Simulation summary

Formula; Symmetry; System; Functional; Remark; Result
Cu2As2ClF9; P1; intermediate pair; LDA; not the ground state; "total magnetic moment per cell 0.000 μ_B; largest atomic spin magnetic moment 0.000 μ_B"
NaAgF6; R-3; neutral Na vacancy, 32-atom cell; PBEsol; -; "total magnetic moment per cell 1 μ_B; largest atomic spin magnetic moment 0.075 μ_B"
Ag3PSe4; P-43n; point defect V(P)^{0}, 32-atom supercell; r2SCAN+D4; doubtful: the moment doesn't fit the electron count, so bands are partly filled on this k-mesh; "total magnetic moment per cell 2.407 μ_B; largest atomic spin magnetic moment 0.324 μ_B"
BaTa2O6; P-31m; Ru substituting for Ta, 16.7% Ru; r2SCAN; -; "total magnetic moment per cell 3.001 μ_B; largest atomic spin magnetic moment 2.111 μ_B"
tetragonal scheelite BiVO4; I41/a; Re substituting for V, 1 in 4; HSE06; doubtful; "total magnetic moment per cell 0.498 μ_B; largest atomic spin magnetic moment 0.140 μ_B"
LiB6C; Amm2; point defect V(B)^{0} (site 2 of 5), 64-atom supercell; rev-vdW-DF2; -; "total magnetic moment per cell 0.934 μ_B; largest atomic spin magnetic moment 0.291 μ_B"
PtGeS2Se; C2/m; point defect P(S) (2-fold site), 12.5% P substitution; MS-PBEl; -; "total magnetic moment per cell 1 μ_B; largest atomic spin magnetic moment 0.341 μ_B"
InGaZnO4; R3m; point defect W(Ga), 1-in-4 replacement; PBEsol+SOC; doubtful: the moment doesn't fit the electron count, so bands are partly filled on this k-mesh; "total magnetic moment per cell 1.756 μ_B; largest atomic spin magnetic moment 1.273 μ_B; maximum absolute local orbital moment 0.046 μ_B"
FeIn2O4; I41/amd; point defect In(Fe)^{0}, 28-atom supercell; HSE06; -; "total magnetic moment per cell 11.91 μ_B; largest atomic spin magnetic moment 3.525 μ_B"
In2SiO5; P-1; point defect Mg(In) (site 4 of 4), 1-in-8 replacement; r2SCAN; -; "total magnetic moment per cell 1 μ_B; largest atomic spin magnetic moment 0.163 μ_B"
NaScAs2O7; C2; point defect Sn(As), 25% Sn substitution; r2SCAN; -; "total magnetic moment per cell 1 μ_B; largest atomic spin magnetic moment 0.674 μ_B"
orthorhombic CuGeO3; -; point defect Pd(Ge), 12.5% Pd substitution; r2SCAN+rVV10; "not the ground state; doubtful"; "total magnetic moment per cell 4 μ_B; largest atomic spin magnetic moment 1.192 μ_B"
KZn2BO3Br2; R32; neutral B vacancy, 36-atom cell; PBEsol; -; "total magnetic moment per cell 3 μ_B; largest atomic spin magnetic moment 0.706 μ_B"
Gd2Sn2O7; Fd-3m; Hf substituting for Gd, 1 in 8; HSE06; doubtful; "total magnetic moment per cell 49 μ_B; largest atomic spin magnetic moment 6.857 μ_B"
Mg3ZnSn2O8; Imm2; neutral Zn-on-Sn antisite, 28-atom cell; PBEsol; -; "total magnetic moment per cell 2 μ_B; largest atomic spin magnetic moment 0.320 μ_B"
SrMoO4; P21/c; V substituting for Mo, 1 in 4; MS-B86bl; -; "total magnetic moment per cell 1 μ_B; largest atomic spin magnetic moment 0.651 μ_B"
MnPS3; C2/m; point defect Sn(Mn), 1-in-6 replacement; rev-vdW-DF2; -; "total magnetic moment per cell 5 μ_B; largest atomic spin magnetic moment 4.188 μ_B"
Zn2CrAl3O8; R-3m; neutral Zn-on-Al antisite, 28-atom cell; SCAN+rVV10; -; "total magnetic moment per cell 5 μ_B; largest atomic spin magnetic moment 2.562 μ_B"
bridgmanite (MgSiO3); -; point defect Ti(Mg), 1-in-8 replacement; PBEsol; -; "total magnetic moment per cell 2 μ_B; largest atomic spin magnetic moment 1.379 μ_B"
CuBSSe; Cc; point defect Br(S), 1-in-10 replacement; r2SCAN; -; "total magnetic moment per cell 1 μ_B; largest atomic spin magnetic moment 0.229 μ_B"
YH2Cl; P6/mmm; point defect V(Cl)^{0}, 32-atom supercell; r2SCAN; doubtful; "total magnetic moment per cell 0.005 μ_B; largest atomic spin magnetic moment 0.000 μ_B"
CsHPtF6; C2; point defect F(i)^{0}, 36-atom supercell; GAM; -; "total magnetic moment per cell 1 μ_B; largest atomic spin magnetic moment 0.261 μ_B"
alpha-quartz SiO2; P3221; point defect Na(Si), 11.1% Na substitution; TM; doubtful: the cells may differ in a second way, such as a distortion that only some of them made, so their differences needn't come from the stated change; "total magnetic moment per cell 1 μ_B; largest atomic spin magnetic moment 0.383 μ_B"
BaTiN2; P4/nmm; neutral H interstitial, 32-atom cell; PBEsol; doubtful; "total magnetic moment per cell 0.144 μ_B; largest atomic spin magnetic moment 0.015 μ_B"